isolated Co_ad on Cl:Si(100)-(2×1) (one Si–Cl bond per dimer atom) | PBEsol (remark: the same calculation in r2SCAN+rVV10 missed its lab check on barriers; it lies within the top layers, so is no ordinary adatom; functionals disagree on its spin) | hopping barrier along the easiest diffusion direction 1.763 eV
NH₂-terminated α-cristobalite SiO₂(101) (4.9 NH₂/nm²), band of the antisymmetric N-H stretch of weakly hydrogen-bonded NH2 bonded to Si (7 modes per cell) at the reacting site before the step N-H* + HfCl4 → N-HfCl3* + HCl, lateral cell size 1.6 nm² | PBEsol (remark: not checked against measurements; one of several forms of this termination; rough, from few k-points) | total in-plane IR intensity per cell (both components added) 250 km/mol
hydrogen interstitial (H_i) in a-InGaZnO₄ quenched at a rate of 270 K/ps, 168-atom supercell, sample 8, EF at the CBM, referenced to ½H₂ | DD-PBE0 (remark: a learned potential made the glass; the activation energy is too high, to judge by measurements; the highest saddle's energy is only estimated) | E_form,min + E_mig (long-range), charge +1 0.70 eV
substitutional Si at the C site near the interface between SiO₂ and the polar faces of 4H-SiC, 0.4 Å into the 4H-SiC from interface 2, the C face, (000-1), of 4H-SiC against SiO2, at a site bonded to 4 Si, Fermi level at the VBM of 4H-SiC, against Si and graphite | HISS (remark: one site in one model; not checked against measurements) | formation energy for a defect charge of +1 2.93 eV | formation energy for a defect charge of 0 3.41 eV | formation energy for a defect charge of -1 8.59 eV